DFT results

Formula & Space group & Method & Remark & Enthalpy of mixing ΔH_mix from the Pmm2 end members Ni7Cu5 and Ni7Li5 [meV per atom] \\
\hline
Cu2Li3Ni7 & Pmm2 & DFT-HSE06 & doubtful: it includes the strain energy of another functional's geometry & -17.66 \\